Calculated properties

TiV₄W (C2/m), (1 1 0) slab; r²SCAN; surface energy: 2.83 J/m2
WMoC₂ (P-6m2), (20-23) slab; r²SCAN; surface energy: 3.75 J/m2
Be₁₅NiO₁₆ (P1), (1 0 1) slab; r²SCAN; surface energy: 1.36 J/m2
fcc Pb, (3 3 1) slab; r2SCAN+rVV10; surface energy: 0.50 J/m2; vs experiment: Pb (Fm-3m): mean surface energy 0.56 J/m² (generally measured just below the melting point)